Computed values

According to r²SCAN, an O atom (bonded to 2 In, 1 Ga and 1 Zn; 3.73 Å from the defect) at interstitial H (charge +1; as a hydroxyl; nearest metals Ga at 2.3 Å, Zn at 2.5 Å, Zn at 2.6 Å, Ga at 2.6 Å and Zn at 2.8 Å) in melt-quenched amorphous InGaZnO₄ (quench rate 270 K/ps) (remark: such values missed their lab check; a learned potential made the glass; includes a lasting rearrangement of the glass) has a quadrupole coupling C_Q of ¹⁷O of 2.97 MHz and a field-gradient asymmetry η of 0.56. According to LAK on r²SCAN geometries, an O atom (bonded to 2 In and 1 Ga; 3.07 Å from the defect) at interstitial H (charge +1; as a hydroxyl; nearest metals Zn at 2.3 Å, Ga at 2.4 Å, Zn at 2.9 Å, Zn at 3.0 Å and In at 3.0 Å) in a-InGaZnO (In:Ga:Zn = 2:1:1) (remark: such values missed their lab check; a learned potential made the glass; the structure isn't a minimum in HSE06) has a quadrupole coupling C_Q of ¹⁷O of 5.26 MHz.